DFT results

gaseous IrCl4⁻, triplet, anion of: iridium tetrachloride by ωB97X-D3(BJ) → Hirshfeld charge on Ir 0.18 e, Hirshfeld charge per Cl atom -0.30 e, integrated spin density on the Ir atom (Hirshfeld partitioning) 1.52, Hirshfeld spin density on each chlorine atom 0.12
gaseous Ir(SiH3)(CO)3⁻, doublet, anion of: tricarbonyl(silyl)iridium by ωB97X-D3(BJ) → Hirshfeld charge on Ir -0.16 e, Hirshfeld group charge q(silyl) -0.23 e, Hirshfeld charge q(CO) of each carbonyl ligand -0.20 e, integrated spin density on the Ir atom (Hirshfeld partitioning) 0.40, spin population on the SiH3 fragment from Hirshfeld analysis 0.14, Hirshfeld-integrated spin density on each CO fragment 0.15
gaseous IrCl(PF3), name: chloro(trifluorophosphine)iridium by ωB97X-D3(BJ) → Hirshfeld charge on Ir 0.23 e, Hirshfeld charge on Cl -0.30 e, Hirshfeld charge on coordinated phosphorus trifluoride 0.07 e, integrated spin density on the Ir atom (Hirshfeld partitioning) 1.95, integrated spin density on the Cl atom (Hirshfeld partitioning) 0.02, Hirshfeld spin population on the trifluorophosphine ligand 0.03
gaseous Ir(MeCp)⁺, doublet, cation of: (methylcyclopentadienyl)iridium by ωB97X-D3(BJ) → Hirshfeld charge on Ir 0.46 e, sum of Hirshfeld atomic charges over the MeCp ligand 0.55 e, integrated spin density on the Ir atom (Hirshfeld partitioning) 0.76, Hirshfeld-partitioned spin population of the methylcyclopentadienide ligand 0.24
gaseous IrBr(CO)3, name: bromotricarbonyliridium by ωB97X-D3(BJ) → Hirshfeld charge on Ir 0.01 e, Hirshfeld charge on Br -0.24 e, least positive Hirshfeld partial charge among the CO ligands 0.01 e, most positive Hirshfeld charge on a single CO ligand 0.11 e
gaseous IrMeCl3⁺, singlet, cation of: trichloro(methyl)iridium by ωB97X-D3(BJ) → Hirshfeld charge on Ir 0.50 e, Hirshfeld charge on the CH₃ ligand 0.17 e, Hirshfeld charge per Cl atom 0.11 e
gaseous IrHCl2, name: dichlorohydridoiridium by ωB97X-D3(BJ) → Hirshfeld charge on Ir 0.21 e, Hirshfeld charge on H 0.04 e, Hirshfeld charge per Cl atom -0.12 e, integrated spin density on the Ir atom (Hirshfeld partitioning) 1.45, integrated spin density on the H atom (Hirshfeld partitioning) -0.01, Hirshfeld spin density on each chlorine atom 0.28
gaseous IrHF3, name: trifluorohydridoiridium by ωB97X-D3(BJ) → Hirshfeld charge on Ir 0.59 e, Hirshfeld charge on H 0.05 e, Hirshfeld q_min(F) -0.23 e, most positive stockholder (Hirshfeld) charge of any F atom -0.21 e, integrated spin density on the Ir atom (Hirshfeld partitioning) 0.75, integrated spin density on the H atom (Hirshfeld partitioning) 0.00
gaseous Ir(allyl)(CO)2⁻, doublet, anion of: (allyl)dicarbonyliridium by ωB97X-D3(BJ) → Hirshfeld charge on Ir -0.09 e, total Hirshfeld charge of the allyl fragment -0.42 e, Hirshfeld charge q(CO) of each carbonyl ligand -0.24 e, integrated spin density on the Ir atom (Hirshfeld partitioning) 0.14, Hirshfeld spin population on the allyl ligand 0.34, Hirshfeld-integrated spin density on each CO fragment 0.26
gaseous IrOBr⁻, doublet, anion of: bromooxoiridium by ωB97X-D3(BJ) (remark: a ground state's spin is unsure) → Hirshfeld charge on Ir -0.24 e, Hirshfeld charge on O -0.38 e, Hirshfeld charge on Br -0.38 e, integrated spin density on the Ir atom (Hirshfeld partitioning) 0.64, integrated spin density on the O atom (Hirshfeld partitioning) 0.30, integrated spin density on the Br atom (Hirshfeld partitioning) 0.06
gaseous Ir(acac)(chd), name: (acetylacetonato)(1,3-cyclohexadiene)iridium by ωB97X-D3(BJ) → Hirshfeld charge on Ir 0.17 e, net charge on the acac moiety from Hirshfeld population analysis -0.16 e, Hirshfeld charge on the 1,3-cyclohexadiene ligand -0.02 e
gaseous Ir(acac)(CO)2⁻, doublet, anion of: (acetylacetonato)dicarbonyliridium by ωB97X-D3(BJ) → Hirshfeld charge on Ir 0.12 e, net charge on the acac moiety from Hirshfeld population analysis -0.87 e, Hirshfeld charge q(CO) of each carbonyl ligand -0.12 e, integrated spin density on the Ir atom (Hirshfeld partitioning) 0.01, Hirshfeld spin population on the acetylacetonato ligand 0.97, Hirshfeld-integrated spin density on each CO fragment 0.01
gaseous IrS⁻, triplet, anion of: iridium monosulfide by ωB97X-D3(BJ) → Hirshfeld charge on Ir -0.50 e, Hirshfeld charge on S -0.50 e, integrated spin density on the Ir atom (Hirshfeld partitioning) 1.55, integrated spin density on the S atom (Hirshfeld partitioning) 0.45
gaseous Ir(SiH3)(CO)3, name: tricarbonyl(silyl)iridium by ωB97X-D3(BJ) → Hirshfeld charge on Ir -0.07 e, Hirshfeld group charge q(silyl) -0.09 e, least positive Hirshfeld partial charge among the CO ligands 0.03 e, most positive Hirshfeld charge on a single CO ligand 0.07 e
gaseous IrF2⁻, triplet, anion of: iridium difluoride by ωB97X-D3(BJ) → Hirshfeld charge on Ir -0.32 e, Hirshfeld charge per F atom -0.34 e, integrated spin density on the Ir atom (Hirshfeld partitioning) 1.72, Hirshfeld spin density on each fluorine atom 0.14
gaseous IrCl3⁻, doublet, anion of: iridium trichloride by ωB97X-D3(BJ) (remark: a ground state's spin is unsure) → Hirshfeld charge on Ir 0.01 e, Hirshfeld q_min(Cl) -0.35 e, most positive stockholder (Hirshfeld) charge of any Cl atom -0.31 e, integrated spin density on the Ir atom (Hirshfeld partitioning) 0.84, lowest Hirshfeld atomic spin density among the Cl atoms -0.01, maximum Hirshfeld spin population on a single Cl atom 0.08